Computed values

CdY2Ag (P4/mmm), -2.4% biaxial strain in the (001) plane / DFT-HSE06 / density of states within about 0.2 eV of the Fermi level 0.679 states/eV per atom / mean Fermi velocity 4.674 10⁵ m/s / energy relative to the unstrained cell 8.646 meV/atom / mean in-plane stress, positive in tension -1.114 GPa
ordered Nb₀.₅Ta₀.₅C (R3̄m) / DFT (LDA) / density of states within about 0.2 eV of the Fermi level 0.334 states/eV per atom / mean Fermi velocity 7.576 10⁵ m/s
NiAgCu₃ (Imm2), +3% biaxial strain in the (001) plane, other dimensions held / DFT-HSE06 / density of states within about 0.2 eV of the Fermi level 0.282 states/eV per atom / energy relative to the unstrained cell 18.26 meV/atom / mean in-plane stress, positive in tension 6.996 GPa
Zr₄Ag (I4/mmm) / r2SCAN+SOC / density of states within about 0.2 eV of the Fermi level 0.888 states/eV per atom
Ti₅Sn (Cmmm) / r2SCAN+D3(BJ) / density of states within about 0.2 eV of the Fermi level 1.033 states/eV per atom
TiAl3 (Pmmm) / HISS / density of states within about 0.2 eV of the Fermi level 0.339 states/eV per atom
SrHg₂In₂ (I4/mmm) / DFT-HSE06 / density of states within about 0.2 eV of the Fermi level 0.295 states/eV per atom
Fe₅Co₃ (R32) / DFT-PBEsol / density of states within about 0.2 eV of the Fermi level 0.732 states/eV per atom / spin polarisation near the Fermi level -47.58 % / largest spin moment on one atom 2.595 μB
MgY2Rh (P4/mmm) / DFT-r2SCAN / density of states within about 0.2 eV of the Fermi level 0.758 states/eV per atom / Drude plasma energy (mean over directions) 4.452 eV / Drude plasma energy (in the basal plane) 4.752 eV / Drude plasma energy (along c) 3.780 eV / resistivity times mean free path, ρλ (mean over directions) 13.08 10⁻¹⁶ Ω m² / resistivity times mean free path, ρλ (in the basal plane) 12.08 10⁻¹⁶ Ω m²
CdGeBi₂ (I4̄2d) / DFT-PBEsol / density of states within about 0.2 eV of the Fermi level 0.133 states/eV per atom
MnP-type iridium monosilicide / DFT-PBEsol / density of states within about 0.2 eV of the Fermi level 0.425 states/eV per atom / shear modulus (Hill average) 97.45 GPa / Young's modulus (Hill average) 257.1 GPa / Poisson's ratio (Hill average) 0.319 / longitudinal speed of sound in a polycrystal 5.305 km/s / transverse speed of sound in a polycrystal 2.735 km/s
YAsTe (P4/nmm), at 4.5 GPa / DFT (LDA) / density of states within about 0.2 eV of the Fermi level 0.340 states/eV per atom
Au₂CuAl (P4/mmm), on the lattice of Pt2CuAl / LAK / density of states within about 0.2 eV of the Fermi level 0.261 states/eV per atom / mean Fermi velocity 11.78 10⁵ m/s
BaPdCuGa (R3m), +1.5% biaxial strain in the (0001) plane / DFT-HSE06 / density of states within about 0.2 eV of the Fermi level 0.508 states/eV per atom / mean Fermi velocity 6.051 10⁵ m/s / energy relative to the unstrained cell 5.161 meV/atom / mean in-plane stress, positive in tension 2.311 GPa
W₂Rh₂CuAl₃ (P4mm), on the lattice of W2Ag2CuAl3 / DFT (LDA) / density of states within about 0.2 eV of the Fermi level 0.516 states/eV per atom
MgPt₆Al (P4/mmm) / DFT-r2SCAN / density of states within about 0.2 eV of the Fermi level 0.683 states/eV per atom
SrMgCu2 (R3m) / optB86b-vdW / density of states within about 0.2 eV of the Fermi level 0.478 states/eV per atom / mean Fermi velocity 6.060 10⁵ m/s
CsLiHgF6 (P3m1) / DFT-HSE06 (remark: doubtful: the average over energy may be far from the value at the Fermi level itself, and can even change the other way) / density of states within about 0.2 eV of the Fermi level 0.756 states/eV per atom
BaCuAs2 (R-3m), on the lattice of BaRhAs2 / N12 / density of states within about 0.2 eV of the Fermi level 0.546 states/eV per atom / mean Fermi velocity 5.274 10⁵ m/s
YPd₂Ge₂ (I4/mmm) / GAM / density of states within about 0.2 eV of the Fermi level 0.570 states/eV per atom
VSnS₂Se₂ (P3̄m1), -1% biaxial strain in the (0001) plane / rVV10 / density of states within about 0.2 eV of the Fermi level 0.293 states/eV per atom / spin polarisation near the Fermi level 77.32 % / largest spin moment on one atom 1.188 μB / energy relative to the unstrained cell 1.830 meV/atom / mean in-plane stress, positive in tension -1.360 GPa
VMoS₄ (Amm2), on the lattice of WMoS4 / r2SCAN+rVV10 / density of states within about 0.2 eV of the Fermi level 0.463 states/eV per atom
LaAgIn₃ (I4mm) / rVV10 / density of states within about 0.2 eV of the Fermi level 0.303 states/eV per atom
SnWS₃Se (P3m1) / DFT-HSE06 / density of states within about 0.2 eV of the Fermi level 0.211 states/eV per atom
TiTe3 (P21/m), at 8 GPa / HSE06+D3(BJ) / density of states within about 0.2 eV of the Fermi level 0.233 states/eV per atom
TaRuRh₂ (P4/mmm) / BEEF-vdW / density of states within about 0.2 eV of the Fermi level 0.830 states/eV per atom / mean Fermi velocity 4.508 10⁵ m/s
ordered Hf₀.₅Zr₀.₅SeTe (P3̄m1), +1% biaxial strain in the (0001) plane, other dimensions held / HSE06+D3(BJ) / density of states within about 0.2 eV of the Fermi level 0.169 states/eV per atom / energy relative to the unstrained cell 2.181 meV/atom / mean in-plane stress, positive in tension 1.093 GPa
Zr₂TiCu (P4/mmm) / DFT-r2SCAN / density of states within about 0.2 eV of the Fermi level 0.753 states/eV per atom / mean Fermi velocity 2.968 10⁵ m/s
CaTiAu₂Ge (I4̄m2) / DFT-r2SCAN / density of states within about 0.2 eV of the Fermi level 0.537 states/eV per atom / Drude plasma energy (mean over directions) 3.179 eV / Drude plasma energy (in the basal plane) 3.184 eV / Drude plasma energy (along c) 3.170 eV / resistivity times mean free path, ρλ (mean over directions) 20.49 10⁻¹⁶ Ω m² / resistivity times mean free path, ρλ (in the basal plane) 20.50 10⁻¹⁶ Ω m²
rutile-type ruthenium dioxide, +2% biaxial strain in the (110) plane / DFT (LDA) / density of states within about 0.2 eV of the Fermi level 0.604 states/eV per atom / energy relative to the unstrained cell 17.49 meV/atom / mean in-plane stress, positive in tension 13.79 GPa
Zr₂Ga (I4/mcm) / DFT (LDA) / density of states within about 0.2 eV of the Fermi level 0.916 states/eV per atom
Nb₆IrAl (Pm3̄), on the lattice of W6IrAl / DFT-HSE06 / density of states within about 0.2 eV of the Fermi level 0.653 states/eV per atom